Simulation summary

cubic Co2 Mo1 (space group Fd3̄m) was studied in r²SCAN, where its D(E) averaged from about 0.2 eV below to about 0.2 eV above EF equals 0.945 states/eV per atom, its spin polarisation in the vicinity of the Fermi level equals -28.29 % and its maximum spin magnetic moment on a single atom equals 1.945 μB.

InAl2 (space group P-3m1) was studied in GGA-PBE, where its formation energy per atom equals 0.16 eV atom⁻¹.

Within r²SCAN+D3(BJ), tetragonal Ca1 O6 Sr1 Ti2 (space group I4̄2m) (under +4.5% shear between [100] and [001]) (remark: doubtful) is found to have a hole effective mass (harmonic mean over directions) of 2.158 m_e.

trigonal Ga3 In1 S3 Se1 (space group P3m1) was studied in DFT-LDA, where its hole effective mass (harmonic mean over directions) equals 0.297 m_e.